{"formula": "gaseous WCl5(OH2)⁺", "case": "singlet, cation of: aquapentachlorotungsten", "xc": "ωB97X-D3(BJ)", "remark": "a structure keeps a stray imaginary mode", "maximum bond angle θ(Cl-W-O) [°]": 180}